At the rev-vdW-DF2 level, Ag substituting for one Ti atom at a depth of 0.4 Å in Si/Ti-terminated TiSi(210) (axes b < c < a) shows a height of the silver atom over the uppermost atoms of the pristine surface of -0.29 Å, an Ag offset from the lattice site of 0.17 Å, a nearest-neighbor Ag–Si distance of 2.51 Å, a q_Bader(Ag) of -0.27 e and a largest shift in a host atom's position of 0.08 Å.
According to rev-vdW-DF2, Ag substituting for one Ti atom 1.0 Å beneath the Si-terminated (021) surface of C49-TiSi2 (axes a < c < b, Ag relaxes off the site) (remark: the real surface would probably be partly covered by its own adatoms) has a height of the silver atom over the uppermost atoms of the pristine surface of 0.37 Å, an Ag offset from the lattice site of 1.70 Å, a nearest-neighbor Ag–Si distance of 2.49 Å, a q_Bader(Ag) of -0.18 e and a largest shift in a host atom's position of 0.48 Å.